Calculated properties

- BiSb3Se6 (space group P21/m, no. 11), Se_Sb, 2e Wyckoff site, (x, y, z) = (0.35, 0.25, 0.93): r²SCAN+rVV10 with HSE06 band edges transition level ε(+/-) measured from the VBM 0.26 eV, transition level ε(+/-) measured down from the CBM 0.57 eV
- rock-salt BaS, S_i: HSE06 transition level ε(2+/0) measured from the VBM 0.52 eV, transition level ε(2+/0) measured down from the CBM 2.59 eV, transition level ε(0/2-) measured from the VBM 2.86 eV, transition level ε(0/2-) measured down from the CBM 0.26 eV
- Y2ZnSe4 spinel, v_Se: HSE06 (remark: further charges may be stable) transition level ε(2+/+) measured from the VBM 1.00 eV, transition level ε(2+/+) measured down from the CBM 0.06 eV, transition level ε(+/0) measured from the VBM 1.04 eV, transition level ε(+/0) measured down from the CBM 0.01 eV
- Ba2YAlSe5 (space group P-1, no. 2), La_Ba, Wyckoff 2i, at 0.13 0.48 0.29 in direct coordinates: HSE06 transition level ε(+/0) measured from the VBM 2.48 eV, transition level ε(+/0) measured down from the CBM 0.05 eV
- Bi2O3 (space group P21/c, no. 14), v_O, 4e Wyckoff site, (x, y, z) = (0.22, 0.56, 0.57): DD-RSH-CAM transition level ε(2+/0) measured from the VBM 2.53 eV, transition level ε(2+/0) measured down from the CBM 1.37 eV, transition level ε(0/2-) measured from the VBM 3.03 eV, transition level ε(0/2-) measured down from the CBM 0.87 eV
- BaTb2S4 (space group Pnma, no. 62), F_S, Wyckoff 4c, x = 0.48, y = 0.25, z = 0.28: r²SCAN+rVV10 with HSE06 band edges (remark: 4f levels left out) transition level ε(+/0) measured from the VBM 2.55 eV, transition level ε(+/0) measured down from the CBM 0.03 eV
- HgCdTe2 (space group P-4m2, no. 115), v_Cd: r²SCAN+rVV10 with HSE06 band edges transition level ε(0/2-) measured from the VBM 0.23 eV, transition level ε(0/2-) measured down from the CBM 0.49 eV
- cubic ZnIn2S4 (space group Fd-3m, no. 227), Li_Zn: DD-RSH-CAM transition level ε(3+/-) measured from the VBM 0.85 eV, transition level ε(3+/-) measured down from the CBM 1.92 eV